First-principles data

Experimentally, EuB6 (Pm-3m) has a bulk modulus of 157 GPa (single crystal, 298 K, X-ray compression).
Task: estimate the r2SCANh result for cubic EuB6 (europium hexaboride) in #221.
Answer: bulk modulus K 157 GPa

In experiments on NiSi (Pnma), the formation enthalpy is -83.9 kJ/mol, or -0.435 eV/atom (298 K).
Task: estimate the r2SCAN result for MnP-type nickel monosilicide.
Answer: heat of formation -0.47 eV atom⁻¹